First-principles data

beta-Si3N4, manganese interstitial by r2SCAN with HSE06 band edges (remark: a lower state may be missing; less sure for a partly filled d or f shell; the host's gap may be too narrow) -> E(2+/1+) - E_VBM 2.79 eV, E_CBM - E(2+/1+) 2.98 eV, E(1+/0) - E_VBM 4.29 eV, E_CBM - E(1+/0) 1.48 eV, E(0/2-) - E_VBM 5.08 eV, E_CBM - E(0/2-) 0.69 eV
h-BN (space group P6_3/mmc, No. 194), substitutional gold impurity at the boron site by r2SCAN+rVV10 with HSE06 band edges (remark: spin-orbit coupling matters here, and is left out; less sure for a partly filled d or f shell; the host's gap may be too narrow) -> E(1+/0) - E_VBM 1.03 eV, E_CBM - E(1+/0) 4.49 eV, E(0/1-) - E_VBM 3.02 eV, E_CBM - E(0/1-) 2.49 eV, E(1-/2-) - E_VBM 3.76 eV, E_CBM - E(1-/2-) 1.76 eV
borosilicate glass with four B for every 15 Si, containing one interstitial In atom, mean over the most stable site of each cell by DFT (r2SCAN) (remark: not checked against measurements; the glass is a bond-switching model; inside a band) -> E(3+/1+) - E_VBM -0.29 eV
HfZrO4 (space group P21), interstitial Zn, an ordered alloy by G0W0 from r2SCAN + r2SCAN relaxation energies (remark: a lower state may be missing; the host's gap may be too narrow; not converged with the cell's size; not checked against measurements) -> E(2+/0) - E_VBM 4.43 eV
ordered In0.125Al0.875N (space group Cm, No. 8), substitutional bismuth impurity at the aluminum site, ordered alloy, Wyckoff position 2a, coordinated by 4 N at an average distance of 1.91 Å by r2SCAN with HSE06 band edges (remark: spin-orbit coupling matters here, and is left out; a charge may not be stable; the host's gap may be too narrow) -> E(0/1-) - E_VBM 4.51 eV, E_CBM - E(0/1-) 0.02 eV
H_i (intralayer) in free-standing monolayer 1T-PtSe2 by r2SCAN+rVV10 + spin-orbit coupling (remark: such values missed their lab check) -> E(0/1-) - E_VBM 0.97 eV, E_CBM - E(0/1-) 0.43 eV, charge-state transition energy E(0/-1) on the absolute vacuum scale -4.78 eV
3C-SiC (space group F-43m), Se on C's site by r2SCAN with HSE06 band edges -> E(2+/1+) - E_VBM 1.98 eV, E_CBM - E(2+/1+) 0.24 eV
molybdenite (MoS2) (space group P6_3/mmc, No. 194), substitutional yttrium impurity at the molybdenum site by hybrid DFT (HSE06) (remark: not checked against measurements) -> E(1-/2-) - E_VBM 0.88 eV, E_CBM - E(1-/2-) 0.57 eV
an adatom of Se on free-standing monolayer PdSe2 (pentagonal) by rev-vdW-DF2 (remark: such values missed their lab check) -> E(1+/0) - E_VBM -0.72 eV, E_CBM - E(1+/0) 2.11 eV, charge-state transition energy E(+1/0) on the absolute vacuum scale -6.32 eV, E(0/1-) - E_VBM 1.67 eV, E_CBM - E(0/1-) -0.28 eV, charge-state transition energy E(0/-1) on the absolute vacuum scale -3.93 eV
an adatom of Na on free-standing monolayer 2H-WS2 by hybrid DFT (HSE06) (remark: a shallow level, mostly set by the cell's size; depends on the cell's size; such values missed their lab check) -> E(1+/0) - E_VBM 1.90 eV, E_CBM - E(1+/0) 0.46 eV, charge-state transition energy E(+1/0) on the absolute vacuum scale -4.21 eV
monoclinic HfO2 (space group P21/c), interstitial N, net spin 1 μB at charge +2 and 0 μB at charge +1 by hybrid DFT (HSE06) -> E(2+/1+) - E_VBM 2.01 eV, E_CBM - E(2+/1+) 3.71 eV
diamond cubic Si (space group Fd-3m), B on Si's site next to interstitial Si, in its lowest form at each charge by hybrid DFT (HSE06) -> E(1+/1-) - E_VBM 0.88 eV, pressure coefficient of the (+1/-1) transition level relative to the valence band maximum 13 meV/GPa, pressure coefficient of EC − ε(+1/-1) -31 meV/GPa
diamond (C), molybdenum at a substitutional site, net spin moment: 1 μB for charge +1, 2 μB for charge 0 by DD-r2SCAN -> E(1+/0) - E_VBM 0.80 eV, E_CBM - E(1+/0) 4.79 eV
interstitial O in amorphous In-Ga-Zn oxide (In:Ga:Zn = 4:1:1), at a site where it rests at charge 0 as a peroxide ion, with O bonded to Ga at 1.89 Å, In at 2.26 Å, and O bonded to Zn at 1.98 Å, In at 2.21 Å, Ga at 2.21 Å by DFT (r2SCAN) (remark: a learned potential made the glass; not checked against measurements, and a related check on crystals missed; one site in one model; includes a lasting rearrangement of the glass) -> E(0/2-) - E_VBM 0.45 eV
alpha-quartz SiO2 (space group P3221), Zn on Si's site, net spin 2 μB at charge +2 and 1 μB at charge +1 by DD-r2SCAN (remark: it has rearranged away from the named sites; the same atoms are lower as another defect; the spin is unsure) -> E(2+/1+) - E_VBM 1.94 eV, E_CBM - E(2+/1+) 8.64 eV
Se_S in free-standing monolayer 1T-HfS2 by rev-vdW-DF2 (remark: such values missed their lab check) -> E(2+/0) - E_VBM -0.63 eV, E_CBM - E(2+/0) 1.85 eV, charge-state transition energy E(+2/0) on the absolute vacuum scale -7.14 eV